DFT results

crystal	functional	remark	segregation energy from its most stable site in bulk Cu (negative if bound) [eV]
Ti migration along the Σ5 (210)[001] symmetric tilt grain boundary in fcc Cu	PBEsol	the same calculation in r2SCAN missed its lab check	-0.40